Calculated properties

In$_{3}$Al$_{4}$P$_{4}$Sb$_{3}$ (space group R3m, rhombohedral), Va$_{Al}^{0}$ center (site 2 of 4), 42-atom supercell by DFT-PBEsol => average outward relaxation of the first-neighbor shell around the defect -0.474 angstrom, max. displacement of host atoms 2.048 angstrom